Relaxed structures from a DFT study of these cases:
- the reaction GaCl3* + CO(g) → GaCl3(CO)* at a top Ga atom (originally bonded to 3 O) on bare β-Ga2O3(010)
- the reaction GaCl3(CO)* + 3 H* (on O) → Ga vacancy holding 3 H + GaCl3(CO)(g) at a top Ga atom (originally bonded to 3 O) on bare β-Ga2O3(010)
- the reaction Ga* + 3 HCl(g) + CO(g) → Ga vacancy holding 3 H + GaCl3(CO)(g) at a top Ga atom (originally bonded to 3 O) on bare β-Ga2O3(010)
- the etch reaction 1/2 Ga2O3(s) + 3 HCl(g) + CO(g) → GaCl3(CO)(g) + 1.5 H2O(g) of bulk Ga2O3 (C2/m)
- a top Ga atom (originally bonded to 3 O) carrying 3 Cl (the surface has 3 H on its O atoms) on bare β-Ga2O3(010)
- a top Ga atom (originally bonded to 3 O) carrying 3 Cl and 1 CO (the surface has 3 H on its O atoms) on bare β-Ga2O3(010)

They can include metastable forms and reference structures, such as a clean host or a free molecule. Learned potentials proposed many of the starting structures, and made any amorphous part.

A slab (CCl3Ga48H3O73), relaxed in r2SCAN+rVV10 with the first 40 atoms held:
128
Lattice="11.595 0 0 -2.9132 11.8541 0 0 0 27.5" pbc="T T F"
O 1.456 0.069 6.014
O 7.253 0.069 6.014
O 1.499 3.641 6.036
O 7.296 3.641 6.036
O 4.134 3.983 6
O 9.931 3.983 6
O -1.263 7.878 6
O 4.535 7.878 6
O 1.372 8.219 6.035
O 7.17 8.219 6.035
O 1.416 11.791 6.014
O 7.213 11.791 6.014
Ga 1.415 1.8 6.404
Ga 7.213 1.8 6.404
Ga -0.049 4.481 6.366
Ga 5.748 4.481 6.366
Ga 2.92 7.38 6.366
Ga 8.718 7.38 6.366
Ga 1.456 10.06 6.404
Ga 7.253 10.06 6.404
Ga 4.34 0.983 7.488
Ga 10.137 0.983 7.488
Ga 3.006 4.064 7.471
Ga 8.803 4.064 7.471
Ga -0.135 7.796 7.471
Ga 5.663 7.796 7.471
Ga -1.469 10.877 7.488
Ga 4.329 10.877 7.488
O 0.099 5.854 7.574
O 5.896 5.854 7.574
O 2.772 6.006 7.574
O 8.57 6.006 7.574
O 0.068 2.008 7.723
O 5.866 2.008 7.723
O 2.818 2.07 7.684
O 8.616 2.07 7.684
O 0.053 9.79 7.684
O 5.85 9.79 7.684
O 2.803 9.852 7.722
O 8.6 9.852 7.722
O 9.981 4.09 9.031
O -1.336 7.785 9.038
O 4.303 0.002 9.108
O 10.094 0.009 9.112
O 1.55 3.88 9.115
O 7.342 3.878 9.105
O 4.172 4.11 9.05
O 4.481 7.799 9.097
O 1.292 7.99 9.127
O -1.406 11.841 9.113
O 4.362 11.793 9.13
Ga 0.004 4.915 9.178
Ga 5.801 4.927 9.184
Ga 2.852 6.949 9.2
Ga 8.641 6.946 9.182
O 7.094 7.993 9.152
Ga 1.545 9.957 9.206
Ga 7.324 9.967 9.201
Ga 1.34 1.889 9.26
Ga 7.142 1.865 9.262
Ga 2.961 4.029 10.526
Ga 8.785 3.997 10.499
Ga -0.187 7.81 10.532
Ga 4.316 1.037 10.635
O 2.783 2.066 10.607
O 8.605 2.063 10.574
Ga 5.653 7.841 10.607
O 0.059 9.785 10.641
O 8.615 9.964 10.628
Ga 10.11 1.023 10.654
O 5.942 1.853 10.738
O 0.066 5.948 10.666
O 5.843 5.941 10.714
O 8.581 5.922 10.682
O 2.849 5.975 10.731
O 5.911 9.781 10.712
Ga 4.306 10.785 10.671
Ga -1.427 10.945 10.708
O 0.151 1.819 10.761
O 2.705 9.91 10.751
O 7.29 3.787 12.049
O 4.205 3.947 11.997
O 10.059 4.009 11.987
O 1.469 3.896 12.074
O -1.394 7.838 12.059
Ga 1.309 9.953 12.12
Ga 7.581 9.972 12.14
Ga 5.766 4.809 12.188
O 1.405 8.014 12.229
O 7.198 8.043 12.232
O 1.383 11.846 12.206
O 4.417 11.8 12.237
O 7.011 11.809 12.23
Ga -0.009 5.006 12.277
Ga 8.69 6.836 12.29
O 4.521 7.885 12.279
O -1.36 11.851 12.33
Ga 1.166 1.925 12.432
Ga 6.923 1.853 12.436
Ga 2.902 6.918 12.352
H 5.378 11.717 12.446
Ga 8.766 3.953 13.295
Ga 2.902 4.126 13.352
Ga -0.174 7.773 13.507
O 8.538 2.182 13.639
Ga 5.831 7.661 13.571
O 0.116 9.617 13.627
O 8.677 10.024 13.647
Ga 4.139 1.182 13.668
O 2.694 2.35 13.687
O 8.472 5.691 13.72
Ga 10.011 1.055 13.825
O -0.049 1.915 13.801
O 5.686 2.03 13.758
O 3.034 5.841 13.8
O 5.993 5.804 13.75
O 0.026 6.007 13.761
H 7.01 5.711 13.943
Ga -1.197 10.898 13.963
O 3.189 0.059 14.847
O 6.438 8.526 14.988
Ga 8.057 9.315 15.256
Cl 6.325 11.577 15.389
H 2.802 0.624 15.528
Cl -1.848 7.771 15.492
Cl -2.098 10.983 16.194
C 7.207 9.044 17.366
O 6.581 8.826 18.27

A slab (CCl3Ga48H3O73), relaxed in r2SCAN+rVV10 with the first 40 atoms held:
128
Lattice="11.595 0 0 -2.9132 11.8541 0 0 0 27.5" pbc="T T F"
O 1.456 0.069 6.014
O 7.253 0.069 6.014
O 1.499 3.641 6.036
O 7.296 3.641 6.036
O 4.134 3.983 6
O 9.931 3.983 6
O -1.263 7.878 6
O 4.535 7.878 6
O 1.372 8.219 6.035
O 7.17 8.219 6.035
O 1.416 11.791 6.014
O 7.213 11.791 6.014
Ga 1.415 1.8 6.404
Ga 7.213 1.8 6.404
Ga -0.049 4.481 6.366
Ga 5.748 4.481 6.366
Ga 2.92 7.38 6.366
Ga 8.718 7.38 6.366
Ga 1.456 10.06 6.404
Ga 7.253 10.06 6.404
Ga 4.34 0.983 7.488
Ga 10.137 0.983 7.488
Ga 3.006 4.064 7.471
Ga 8.803 4.064 7.471
Ga -0.135 7.796 7.471
Ga 5.663 7.796 7.471
Ga -1.469 10.877 7.488
Ga 4.329 10.877 7.488
O 0.099 5.854 7.574
O 5.896 5.854 7.574
O 2.772 6.006 7.574
O 8.57 6.006 7.574
O 0.068 2.008 7.723
O 5.866 2.008 7.723
O 2.818 2.07 7.684
O 8.616 2.07 7.684
O 0.053 9.79 7.684
O 5.85 9.79 7.684
O 2.803 9.852 7.722
O 8.6 9.852 7.722
O 9.981 4.09 9.031
O -1.336 7.785 9.037
O 4.304 0.003 9.108
O 10.095 0.009 9.112
O 1.55 3.88 9.115
O 7.342 3.878 9.105
O 4.172 4.11 9.05
O 4.481 7.798 9.097
O 1.292 7.989 9.127
O -1.406 11.841 9.113
O 4.363 11.794 9.13
Ga 0.004 4.915 9.178
Ga 5.801 4.927 9.184
Ga 2.852 6.949 9.2
Ga 8.64 6.945 9.182
O 7.094 7.993 9.151
Ga 1.545 9.957 9.206
Ga 7.325 9.968 9.201
Ga 1.34 1.889 9.26
Ga 7.143 1.865 9.262
Ga 2.962 4.029 10.526
Ga 8.786 3.998 10.5
Ga -0.188 7.81 10.53
Ga 4.317 1.037 10.635
O 2.784 2.066 10.608
O 8.606 2.063 10.574
Ga 5.654 7.841 10.607
O 0.06 9.784 10.641
O 8.616 9.964 10.628
Ga 10.111 1.023 10.655
O 5.943 1.853 10.737
O 0.068 5.949 10.665
O 5.844 5.94 10.714
O 8.582 5.923 10.682
O 2.85 5.975 10.731
O 5.911 9.781 10.712
Ga 4.307 10.785 10.671
Ga -1.426 10.945 10.709
O 0.152 1.819 10.76
O 2.706 9.91 10.751
O 7.293 3.788 12.049
O 4.206 3.946 11.996
O 10.061 4.01 11.987
O 1.47 3.896 12.074
O -1.392 7.838 12.059
Ga 1.31 9.953 12.121
Ga 7.582 9.972 12.14
Ga 5.767 4.809 12.188
O 1.408 8.014 12.231
O 7.2 8.043 12.232
O 1.384 11.846 12.205
O 4.419 11.801 12.237
O 7.012 11.808 12.23
Ga -0.007 5.007 12.277
Ga 8.691 6.837 12.29
O 4.523 7.885 12.278
O -1.36 11.852 12.33
Ga 1.167 1.925 12.432
Ga 6.926 1.854 12.435
Ga 2.905 6.917 12.352
H 5.38 11.718 12.445
Ga 8.768 3.953 13.296
Ga 2.904 4.125 13.352
Ga -0.171 7.773 13.507
O 8.539 2.182 13.64
Ga 5.833 7.661 13.57
O 0.117 9.617 13.626
O 8.679 10.023 13.647
Ga 4.141 1.183 13.667
O 2.695 2.35 13.688
O 8.473 5.692 13.72
O 5.996 5.803 13.75
Ga 10.012 1.055 13.825
O -0.048 1.917 13.8
O 5.688 2.032 13.757
O 3.036 5.84 13.8
O 0.028 6.007 13.761
H 7.012 5.711 13.942
Ga -1.195 10.898 13.964
O 3.194 0.058 14.846
O 6.439 8.525 14.988
Ga 8.057 9.316 15.255
Cl 6.329 11.575 15.39
H 2.81 0.621 15.529
Cl -1.846 7.773 15.494
Cl -2.095 10.988 16.19
C 7.237 9.046 17.373
O 6.644 8.825 18.299

A slab (CCl3Ga48H3O73), relaxed in r2SCAN+rVV10 with the first 40 atoms held:
128
Lattice="11.595 0 0 -2.9132 11.8541 0 0 0 27.5" pbc="T T F"
O 1.456 0.069 6.014
O 7.253 0.069 6.014
O 1.499 3.641 6.036
O 7.296 3.641 6.036
O 4.134 3.983 6
O 9.931 3.983 6
O -1.263 7.878 6
O 4.535 7.878 6
O 1.372 8.219 6.035
O 7.17 8.219 6.035
O 1.416 11.791 6.014
O 7.213 11.791 6.014
Ga 1.415 1.8 6.404
Ga 7.213 1.8 6.404
Ga -0.049 4.481 6.366
Ga 5.748 4.481 6.366
Ga 2.92 7.38 6.366
Ga 8.718 7.38 6.366
Ga 1.456 10.06 6.404
Ga 7.253 10.06 6.404
Ga 4.34 0.983 7.488
Ga 10.137 0.983 7.488
Ga 3.006 4.064 7.471
Ga 8.803 4.064 7.471
Ga -0.135 7.796 7.471
Ga 5.663 7.796 7.471
Ga -1.469 10.877 7.488
Ga 4.329 10.877 7.488
O 0.099 5.854 7.574
O 5.896 5.854 7.574
O 2.772 6.006 7.574
O 8.57 6.006 7.574
O 0.068 2.008 7.723
O 5.866 2.008 7.723
O 2.818 2.07 7.684
O 8.616 2.07 7.684
O 0.053 9.79 7.684
O 5.85 9.79 7.684
O 2.803 9.852 7.722
O 8.6 9.852 7.722
O 9.981 4.09 9.032
O -1.337 7.785 9.037
O 4.304 0.003 9.109
O 10.095 0.009 9.112
O 1.551 3.88 9.114
O 7.343 3.878 9.105
O 4.172 4.11 9.051
O 4.481 7.798 9.098
O 1.292 7.989 9.127
O -1.404 11.841 9.112
O 4.363 11.794 9.13
Ga 0.004 4.915 9.178
Ga 5.801 4.927 9.184
Ga 2.851 6.948 9.2
Ga 8.64 6.945 9.182
O 7.094 7.992 9.15
Ga 1.545 9.957 9.206
Ga 7.323 9.967 9.201
Ga 1.342 1.89 9.259
Ga 7.143 1.865 9.262
Ga 2.962 4.03 10.528
Ga 8.786 3.998 10.5
Ga -0.189 7.811 10.529
Ga 4.317 1.037 10.636
O 2.784 2.067 10.608
O 8.606 2.063 10.575
Ga 5.652 7.84 10.608
O 0.061 9.784 10.64
O 8.617 9.964 10.627
Ga 10.112 1.024 10.654
O 5.943 1.853 10.737
O 0.068 5.949 10.665
O 5.846 5.941 10.714
O 8.584 5.923 10.683
O 2.851 5.975 10.732
O 5.912 9.78 10.712
Ga 4.308 10.785 10.67
Ga -1.425 10.944 10.705
O 0.153 1.82 10.76
O 2.707 9.91 10.75
O 7.293 3.787 12.05
O 4.208 3.948 11.996
O 10.063 4.009 11.988
O 1.472 3.898 12.073
O -1.391 7.839 12.059
Ga 1.312 9.953 12.121
Ga 7.584 9.972 12.14
Ga 5.77 4.811 12.189
O 1.411 8.016 12.235
O 7.203 8.044 12.233
O 1.386 11.845 12.206
O 4.42 11.8 12.236
O 7.012 11.809 12.228
Ga -0.006 5.008 12.276
Ga 8.693 6.837 12.291
O 4.525 7.884 12.278
O -1.357 11.851 12.325
Ga 1.17 1.925 12.43
Ga 6.926 1.853 12.435
Ga 2.906 6.918 12.354
H 5.382 11.718 12.442
Ga 8.769 3.951 13.295
Ga 2.906 4.126 13.352
Ga -0.172 7.775 13.509
O 8.542 2.18 13.64
Ga 5.836 7.663 13.571
O 0.117 9.619 13.626
O 8.677 10.031 13.648
Ga 4.142 1.18 13.67
O 2.698 2.35 13.685
O 8.474 5.689 13.72
Ga 10.016 1.053 13.823
O -0.041 1.908 13.802
O 5.689 2.027 13.758
O 3.038 5.84 13.801
O 6 5.806 13.75
O 0.028 6.008 13.76
H 7.018 5.713 13.941
Ga -1.197 10.899 13.958
O 3.183 0.062 14.846
O 6.435 8.535 14.987
Ga 8.048 9.33 15.259
Cl 6.333 11.575 15.392
H 2.791 0.633 15.519
Cl -1.851 7.778 15.484
Cl -2.099 10.981 16.2
C 7.266 9.018 17.402
O 6.713 8.776 18.346
